Calculated properties

Calculations on Sc3Au2Zn4 (C2/m) with PBEsol+D3(BJ)-ATM yield an energy of formation of -0.6 eV per atom. Calculations on cubic perovskite SrTiO3 (+2.4% isotropic strain within the (111) plane) with GW (G₀W₀@r²SCAN) yield a calculated band gap of 3.2 eV. When unstrained SrTiO3 (Pm-3m) is measured, the band gap is 3.2 eV (298 K). With DFT-r2SCAN, we obtain for Ni2AgSn6 (C2/m) (+1.5% isotropic strain within the (001) plane) a volume of 22 Å³ per atom. With SevenNet-0 (machine-learned potential), we obtain for VMn3Se6 (R-3) (-1.6% isotropic strain within the (0001) plane) an energy relative to the unstrained cell of 2.594 meV/atom and a mean in-plane stress, positive in tension of -1.216 GPa.